Crystal & Method & Remark & ρ [g/cm3] & E-modulus [GPa] & Average number of nearest neighbors per cation & Average bond length [Å] & Formation energy relative to the pure elements [eV atom⁻¹] \\
\hline
amorphous 30SiO$_{2}$-30ZnO-20SnO$_{2}$-20WO$_{3}$ (mol%) & r2SCAN+rVV10 & a learned potential made the glass & 4.962 & 72.1 & 4.62 & 1.876 & -2.20 \\